Na3Eu3AlP4 [P63mc]
functional: r2SCAN
calculated band-gap energy: 0.00 eV